Simulation summary

Compound, Space group, Functional, Shear modulus [GPa], Modulus of elasticity [GPa]
monoclinic Ca2Cs2Mo2O12RbV, No. 15, r2SCAN, 22, 56
Re4IrAl2, I4/mmm, r2SCAN, 135, 352
orthorhombic C2OsSc2, No. 62, r2SCAN+rVV10, 96, 239
tetragonal Al3Mn4Ni2, No. 139, r2SCAN, 67, 161